{"formula": "La2GaSi2", "sg": "P4/mbm", "case": "on the lattice of Y2GaSi2", "xc": "optPBE-vdW", "electronic DOS in a window of about ±0.2 eV centered on the Fermi energy [states/eV per atom]": 0.488}
{"formula": "BaCd2Sb", "sg": "P4mm", "xc": "GGA-PBEsol", "average volume per atom [Å3/atom]": 31.3}
{"formula": "SrZrP2O8", "sg": "C2/m", "xc": "r²SCAN", "calculated electronic band gap [eV]": 4.71}
{"formula": "CaAg2SiTe4", "sg": "I-42m", "xc": "r²SCAN", "directional harmonic mean hole mass ⟨1/mh*⟩⁻¹ [mₑ]": 0.446}
{"formula": "Ti4Mo3Rh", "sg": "Pmmm", "xc": "HISS", "calculated electronic band gap [eV]": 0.00}
{"formula": "Ti4AgZn", "sg": "P4/mmm", "xc": "HSE", "electronic DOS in a window of about ±0.4 eV centered on the Fermi energy [states/eV per atom]": 0.460}
{"formula": "ordered Mg0.5Cd0.5O", "sg": "R-3m", "xc": "DFT-LDA", "enthalpy of formation [eV per atom]": -2.10}
{"formula": "CdHg2In3Sb3Se3", "sg": "Cm", "case": "in the CdHg2In3Sb3S3 lattice", "xc": "r²SCAN", "lowest ω_opt(Γ) (< 0 if imaginary) [cm⁻¹]": 17.86}